Simulation summary

trigonal TaMnAl<sub>10</sub> (P312, #149)
functional: PBE
electronic DOS in a window of about ±0.4 eV centered on the Fermi energy: 0.285 states/eV per atom

rhombohedral CoNi<sub>3</sub>Si<sub>4</sub> (R3, #146)
functional: r2SCAN
remark: doubtful: the average over energy may be far from the value at the Fermi level itself, and can even change the other way
electronic DOS in a window of about ±0.4 eV centered on the Fermi energy: 0.277 states/eV per atom

monoclinic HfSnS<sub>2</sub>Se<sub>2</sub> (P2/m, #10), +0.5% biaxial strain in the (100) plane
functional: r2SCAN+rVV10
electronic DOS in a window of about ±0.4 eV centered on the Fermi energy: 0.110 states/eV per atom

Hf3TiC4 (C2/m), neutral Hf vacancy (site 2 of 2), 32-atom cell
functional: PBE
electronic DOS in a window of about ±0.4 eV centered on the Fermi energy: 0.274 states/eV per atom

hexagonal diamond Sn (P63/mmc), As substituting for Sn, 6.25% As
functional: LDA
electronic DOS in a window of about ±0.4 eV centered on the Fermi energy: 0.218 states/eV per atom

Ti3CN2 (I4/mmm), neutral C vacancy, 30-atom cell
functional: PBEsol
electronic DOS in a window of about ±0.4 eV centered on the Fermi energy: 0.385 states/eV per atom

cubic LuCu<sub>5</sub>
functional: PBE
electronic DOS in a window of about ±0.4 eV centered on the Fermi energy: 0.493 states/eV per atom

trigonal HfNbCN (P3m1, #156)
functional: MS2
electronic DOS in a window of about ±0.4 eV centered on the Fermi energy: 0.193 states/eV per atom